DFT results

Task: estimate the r²SCAN result for MoCrNiIr (#47).
Answer: asymmetry parameter of the electric field gradient at Mo 0.06

Q: What does r2SCAN + spin-orbit coupling give for CoAuGe₂ (#166)?
A: The μ_orb of Co (spins ∥ a) is 0.022 μB.

Task: estimate the r2SCAN+rVV10 result for ZrGeSeS₃ (#36).
Answer: root-mean-square displacement of selenium atoms along a at 298 K 0.088 Å, rms displacement u_rms of Se along [010] at T = 298 K 0.098 Å, root-mean-square displacement of selenium along the c axis at 298 K 0.094 Å, root-mean-square displacement of sulfur atoms along a at 298 K 0.093 Å, rms displacement u_rms of S along [010] at T = 298 K 0.111 Å and root-mean-square displacement of sulfur along the c axis at 298 K 0.109 Å

Task: estimate the r²SCAN result for barium cerate (BaCeO₃) (#62).
Answer: hole polaron effective mass 4.7 m_e

Task: estimate the r2SCAN + spin-orbit coupling result for Sc4Co2Ga5 (P2/m).
Answer: MAE/V 0.050 MJ/m³ and MAE 0.030 meV per magnetic atom

Q: What does r²SCAN give for RuIr₂ (#164)?
A: The Ir quadrupolar coupling constant CQ (absolute value) is 28.0 MHz and the position of the highest-frequency peak in the iridium NQR spectrum is 14.0 MHz.

Task: estimate the r2SCAN + spin-orbit coupling result for MgFeIr₂ (#123).
Answer: orbital moment μL of Fe for spins parallel to the c axis 0.106 μB, orbital moment μL of Ir for spins parallel to the c axis 0.079 μB, μ_orb of Fe (spins ∥ [110]) 0.094 μB and μ_orb of Ir (spins ∥ [110]) 0.067 μB

Q: What does r2SCAN+rVV10 with HSE06 band edges give for an Immm Ti₃B₄(001) contact on Fm3̄m HfO₂(111) (remark: this method failed a lab check: a barrier's change between two metals on one substrate)?
A: The electron Schottky barrier is 0.96 eV.

Task: estimate the r²SCAN result for Ca₂NiIrN₂ (#136).
Answer: principal component of the electric field gradient at the iridium site -57.6 ×10²¹ V/m² and asymmetry parameter of the electric field gradient at Ir 0.02

Task: estimate the r2SCAN + spin-orbit coupling result for Ba₃CrS₅ (#193).
Answer: MAE/V -0.039 MJ/m³ and MAE -0.054 meV per magnetic atom

Task: estimate the r2SCAN+rVV10 with HSE06 band edges result for F(O) in C₁₆H₁₇N₃O₄ (#2) (Wyckoff 2i, x = 0.47, y = 0.39, z = 0.68, at equilibrium with the decomposition phases) (remark: further charges may be stable).
Answer: defect formation energy at the valence band maximum (q = +1) -0.23 eV

Task: estimate the r2SCAN + spin-orbit coupling result for hole carriers in Sn₂Sb₂Te₅ (#164) (remark: The undoped crystal's own electrons and holes change the coefficient by 10 μV/K or more up to 10¹⁹ per cm³ at 300 K, up to 10²⁰ at 600 K and up to 10²⁰ at 900 K, and the second set's often at heavier doping and lower temperature too. Those values hang on the overlap, and on giving electrons and holes the same relaxation time. r2SCAN can close a real gap).
Answer: maximum S²σ/τ at 300 K 14 ×10¹⁰ W/(m K² s), maximum S²σ/τ at 600 K 25 ×10¹⁰ W/(m K² s) and maximum S²σ/τ at 900 K 26 ×10¹⁰ W/(m K² s)